Crystal  Case  Functional  Zero-point vibrational energy [eV]
gaseous TiEt4⁻  doublet, anion of: tetraethyltitanium  ωB97X-D3(BJ)  6.820
gaseous GeH3(hmds)⁺  doublet, cation of: (bis(trimethylsilyl)amino)germane  ωB97X-D3(BJ)  6.930